r²SCAN predicts that a (11-20)-oriented surface of BaNiCu2 [R3m, No. 160] (8.3 Å thick film) has a γ_surf of 0.93 J/m^2.
WC gives the neutral O interstitial (O_i) in Fe3Ni20B6 [Fm-3m, No. 225] (periodic cell with 29 atoms) an electronic density of states near the Fermi level (within about 0.4 eV) of 0.841 states/eV per atom, a spin polarization near the Fermi level of -12.96 %, a M_tot per cell of 11.09 μ_B and a largest local spin magnetic moment μ_spin of 2.826 μ_B.
HISS gives a (11-20)-oriented slab of HgSnBi2 (~9 Å slab cut parallel to {110} of the cubic parent structure, with Mg occupying the outermost Hg sites) (remark: doubtful) an electronic density of states near the Fermi level (within about 0.2 eV) of 0.451 states/eV per atom.
r²SCAN+rVV10 predicts that a two-dimensional (2D) nanosheet of niobium tetrafluoride [I4/mmm, No. 139] (layer count 1) has a formation enthalpy of -3.10 eV per atom.